crystal & space group & method & result \\
\hline
rhombohedral YFeCo2 & R-3m & r2SCAN & μ_0M_s 0.95 T; spin polarization at the Fermi level -57 % \\
monoclinic VPtGe & P21/m & r2SCAN & magnetic moment 0.00 Bohr magnetons per atom \\
monoclinic Bi2O(PO4) & C2/c & r2SCAN & energy separation ΔE to the next valence band 0.25 eV \\
orthorhombic Sc6Cu2Ge & Immm & r2SCAN & V/N 20.2 A^3/atom \\
monoclinic Ti6In2O & C2/m & r2SCAN & ΔHf -0.84 eV atom⁻¹ \\
tetragonal YInSn2 & I4/mmm & r2SCAN & theoretical bandgap 0.00 eV \\
Ba2CrO5 & C2/m & HSE06 & theoretical smallest direct band-gap energy Eg,dir 2.38 eV; theoretical E_gap with SO coupling 2.35 eV \\
Rb3K2OsO6 & C2/m & HSE06 & theoretical bandgap 1.35 eV \\
monoclinic Rb2UPuSe4 & P2/m & r2SCAN+rVV10 & ΔHf -1.73 eV atom⁻¹ \\
tetragonal Zr2Zn & I4/mmm & r2SCAN & bare intraband plasma frequency ħω_p 4.08 eV; lowest bare plasma energy over all polarisations 3.44 eV; first (lowest) plasmon energy 15.49 eV; solar absorptance αs (opaque) 43 %; visible light transmittance of a 10 nm film 20 %; width of the energy range where the principal components of Re ε differ in sign 0.00 eV \\
Ni4Sb & I4/m & r2SCAN & average Bader volume of Ni 11.1 Å³; average Bader volume of Sb 16.1 Å³ \\
K2MnTiS4 & Fddd & HSE06 & theoretical bandgap 2.08 eV \\